Calculated properties

Si dangling bond (backed by three O) with added CH3 near the interface of SiO2 on Si0.75Ge0.25(110) strained to Si, distance from interface 2 into the amorphous SiO2: 4.3 Å
functional: HISS
remark: one site in one model; the site was built around H, so may be tight; a lower structure may be missing; not checked against measurements
CH3 binding energy (positive = bound) vs. the free radical, charge state 0 before and after: 4.03 eV
E_b (positive = bound) vs. free CH3 radical, E_F = E_VBM of Si0.75Ge0.25: 3.25 eV
energy released on binding a free CH3 radical, Fermi level at the middle of the Si0.75Ge0.25 band gap: 3.83 eV
binding energy (positive if bound) relative to a free CH3 radical, Fermi level at the CBM of Si0.75Ge0.25: 4.03 eV

O dangling bond (backed by one Si) with added CH3 near the interface of SiO2 on the polar faces of 4H-SiC, 3.3 Å into a-SiO2 from interface 1, SiO2/4H-SiC(0001) (Si face)
functional: HISS
remark: one site in one model; the site was built around H, so may be tight; a lower structure may be missing; not checked against measurements
CH3 binding energy (positive = bound) vs. the free radical, charge state 0 before and after: 3.30 eV
binding energy (positive if bound) relative to a free CH3 radical (Fermi level at the VBM of 4H-SiC): 5.34 eV
binding energy (positive if bound) relative to a free CH3 radical (Fermi level at mid-gap of 4H-SiC): 2.99 eV
binding energy (positive if bound) relative to a free CH3 radical (Fermi level at the CBM of 4H-SiC): 1.15 eV